Simulation summary

cubic AlP(110) deposited on triclinic HfZrO4(001) [baddeleyite (001)] by r2SCAN+rVV10 → work of separation 1.33 J/m², shortest distance across 1.77 Å, interface dipole -0.116 eV
perovskite CaSnO3(001) deposited on cubic BaSnO3(110) by r2SCAN+rVV10 → work of separation 3.12 J/m², shortest distance across 2.04 Å, interface dipole -0.0253 eV